According to RPA@r2SCAN, B6 Hf2 Ta1 (space group P6/mmm, no. 191) has an E$_{form}$ of -0.91 eV/atom.

At the r2SCAN meta-GGA level, Bi2 Cs1 Mg2 Rb1 (space group P4mm, no. 99) shows an elastic stiffness constant C$_{13}$ of 10.20 GPa, an elastic stiffness constant C$_{33}$ of 22.90 GPa, an elastic stiffness constant C$_{44}$ of 6.70 GPa, a ν$_{VRH}$ of 0.244, a polycrystalline longitudinal elastic wave velocity v$_{l}$ of 2.540 km s⁻¹ and a transverse sound velocity v$_{t}$ of the polycrystalline aggregate of 1.478 km s⁻¹.

At the DFT (PBEsol) level, Co3 U1 (space group R$\bar{3}$m, no. 166) (+1.5% biaxial strain in the (0001) plane) shows a lattice parameter a of 4.782 Å, a length of lattice vector c of 23.45 Å, a ρ$_{calc}$ of 13.35 g/cm³, a mean nearest-neighbour distance of 2.471 Å, a shortest U nearest-neighbour distance of 2.746 Å and a d$_{max}$ from U to its first coordination shell of 3.286 Å. Experiment gives unstrained Co3 U1 (PuNi3 type, R-3m) a = 4.849, c = 24.317 Å (X-ray diffraction).

According to mBEEF, SnMoO4 (space group I41md) (remark: doubtful: it includes the strain energy of another functional's geometry) has an E$_{form}$ of -1.91 eV/atom.

At the r2SCAN meta-GGA level, CaZn (space group Cmcm) (+2.4% shear strain between [100] and [010]) (remark: doubtful) shows a Fermi-surface average of v$_{F}$ of 4.943 10⁵ m/s.

At the optB88-vdW level, Ga1 P1 Pd5 (space group P4/mmm, no. 123) shows a volume of 15.2 Å3/atom.

At the DFT (PBEsol) level, O4 Si1 Sn1 (space group P312, no. 149) (-3% biaxial strain in the (0001) plane) shows a conduction-band effective mass of 0.52 m₀.

At the r2SCAN+D3(BJ) level, Br4 Cl2 Lu1 Y1 (space group C2, no. 5) (+1.5% biaxial strain in the (001) plane) shows a volume of 33.6 Å3/atom.

According to mBEEF, Ba6SiGeO2 (space group I-42m) (-1.5% uniaxial strain along [110]) has a volume of 30.8 Å3/atom.

According to r2SCAN meta-GGA, Ag1 Cl6 Fr2 (space group Fm$\bar{3}$m, no. 225) has a ρ$_{calc}$ of 4.511 g/cm³, a mean nearest-neighbour distance of 2.712 Å, a lattice parameter a of 10.41 Å and a mean radius of the first coordination shell around the chlorine site of 2.434 Å.

At the BEEF-vdW level, Mg4ZnSe5 (space group R-3m) shows a conduction-band effective mass of 0.29 m₀.

According to DFT (PBEsol), Ag1 Li1 Pb2 S3 (space group Cm, no. 8) (on the lattice of NaLiPb2S3) has a mean nearest-neighbour distance of 2.588 Å and a mean distance between the silver site and the 4 closest atoms of 2.595 Å.